Al$_{2}$Ni$_{3}$Mg$_{3}$ (space group P4/mmm)
functional: r²SCAN, quasi-harmonic to first order
r²SCAN orientation-averaged coefficient of linear thermal expansion at 300 K: 16.2 ×10⁻⁶ K⁻¹
mean α$_{L}$ (r²SCAN, 300–1000 K): 17.2 ×10⁻⁶ K⁻¹
average Grüneisen parameter at 300 K (r2SCAN): 1.54
r2SCAN thermal pressure coefficient at 300 K: 3.94 MPa/K

ScWMo2 (space group P4/nmm)
functional: r²SCAN, quasi-harmonic to first order
r²SCAN orientation-averaged coefficient of linear thermal expansion at 300 K: 5.7 ×10⁻⁶ K⁻¹
mean α$_{L}$ (r²SCAN, 300–1000 K): 6.0 ×10⁻⁶ K⁻¹
average Grüneisen parameter at 300 K (r2SCAN): 1.08
r2SCAN thermal pressure coefficient at 300 K: 2.40 MPa/K
linear thermal expansion coefficient along the a axis at 300 K (r2SCAN): 5.2 ×10⁻⁶ K⁻¹
r2SCAN lattice thermal expansion coefficient (1/b)(db/dT) at 300 K: 5.2 ×10⁻⁶ K⁻¹